Q: What does r²SCAN on HSE06 geometries give for Al on Zr's site next to Si on Zr's site in monoclinic ZrO2 (space group P21/c) (charge 0, spin 1/2, about C1 symmetry, nucleus: Zr with 7 O at 2.07 to 2.22 Å, 2.22 Å from the atom with the most spin) (remark: a lower, rearranged state exists; the isotropic part is numerically unsure by about 3 MHz; the isotropic part lacks core polarization; in a test radical the isotropic part was over 25% off the all-electron value)?
A: The isotropic ⁹¹Zr hyperfine coupling a is 10.1 MHz.